Calculated properties

- rhombohedral TeSeO6 (#148): r²SCAN+rVV10 incompressibility 137 GPa
- tetragonal Y2Cu3As4 (#99): r²SCAN+rVV10 crystal density 6.93 g/cm^3, decomposition energy ΔEd (compound minus competing phases) 102 meV per atom, cohesion energy 4.45 eV/atom, density of states at the Fermi energy 0.11 per eV per atom
- Ba2ReO3N (Cmcm): r²SCAN enthalpy of formation -2.17 eV/atom
- triclinic Pb2ZrO5 (#2): r²SCAN+rVV10 volume 14.3 Å^3/atom
- monoclinic ZnTi2Te4 (#8): r²SCAN (remark: the magnetic order is undecided) magnetic moment 0.29 μB per atom
- tetragonal MgGaAlSnAs4 (#82), light: sun, lifetime: 1, gap: G0W0, bands: semilocal: G₀W₀@r²SCAN, with r²SCAN's spin-orbit correction calculated cell absorber Eg 1.67 eV
- HfCr4 (P4/nmm): r²SCAN+rVV10 magnetic moment 0.00 μB per atom
- triclinic TcAs4 (#2): HSE06 enthalpy of formation -0.24 eV/atom
- tetragonal ErFeZn2 (#129): r²SCAN (remark: 4f moments left out) maximum local magnetic moment 2.36 μB, μ0M 0.31 T, Fermi-level spin polarization magnitude 27 %, energy of the lowest non-ferromagnetic order relative to the ferromagnetic state 10 meV per magnetic atom
- (10-13) trigonal Ta9Ir2Cu surface (#165): r²SCAN E_surf 2.96 J/m^2
- FeSc2TaS6 (P-31m): r²SCAN+rVV10 magnetic moment 0.00 μB per atom
- TiCoNi2Sb4 (P3m1): r²SCAN+rVV10 volume 18.6 Å^3/atom
- Al2GeSiTe6 (P-31m): r²SCAN+rVV10 magnetic moment 0.00 μB per atom
- Hf2Mo (Cmcm): r²SCAN volume 19.7 Å^3/atom
- orthorhombic MgAl(PO4)F2 (#33): HSE06 calculated electronic band gap 8.09 eV
- hexagonal Ta2MnCo3 (#194): r²SCAN+rVV10 G 94 GPa, Young's modulus 240 GPa
- orthorhombic CuIn2GeO6 (#59): r²SCAN volume 11.5 Å^3/atom
- monoclinic Pd2SnRuTe6 (#6): r²SCAN+rVV10 volume 24.6 Å^3/atom
- monoclinic Fe23O32 (#12): r²SCAN+U calculated electronic band gap 0.43 eV
- triclinic FeSi3P5 (#1): r²SCAN+rVV10 volume 15.7 Å^3/atom
- (010) monoclinic Bi3RhZrIr3O14 surface (#5): r²SCAN E_surf 1.20 J/m^2
- rhombohedral Ni6O5(OH)2 (#166): r²SCAN+U+rVV10 enthalpy of formation -1.20 eV/atom
- cubic Nb7Sb8Te6 (#229): r²SCAN incompressibility 99 GPa
- CoInIrS4 (P2/c): r²SCAN+rVV10 enthalpy of formation -0.57 eV/atom